Simulation summary

crystal, system, theory, remark, shortest O-Ru distance [Å], Bader charge of the O solute [e], Voronoi volume of the O solute [Å³]
O atom in an interstitial site of the asymmetric 77° (9 -5 -4 -3)/(-3 8 -5 -7) GB in hcp Ru, "rank 85 among 116 sites, lowest MLIP energy first, solute density 1.09 nm⁻²", r2SCAN, may depend on the cell's size, 1.91, -0.97, 10.1